r²SCAN+rVV10 gives a 4-atom Ir cluster on α-cristobalite SiO2(101) with 4.9 NH2 per nm² (remark: the surface is metastable, as it has a lower form; this method missed its lab check; reactions weren't searched for, so a lower one may exist) a relative energy of the surface-bond-cleaving geometry versus the lowest-lying intact geometry of -0.78 eV.